compound & system & theory & remark & result \\
\hline
aluminum (100) surface, bare before adsorption, with 3.1 × 10¹⁴ Cl atoms/cm² adsorbed & 1.27 nm² supercell & r2SCAN+rVV10 & a rebuilt layer, which a real surface needn't reach; from a provisional projection & avg. ICOHP(Al–Al) of intact backbonds before modification (lifted surface Al bound to 1 added Cl) -2.58 eV; post-modification mean ICOHP of intact back-bonds to Al, for lifted surface Al bonded to 1 added Cl -3.10 eV \\
clean NiAl(110) surface after uptake of 1.1 I atoms/nm² & 0.92 nm² supercell & r2SCAN+rVV10 & from a provisional projection & initial mean ICOHP of intact Ni–Al backbonds, surface Ni later bonded to 1 added I -1.56 eV; mean ICOHP of the intact Ni–Al back bonds after modification, for surface Ni bonded to 1 added I -1.43 eV \\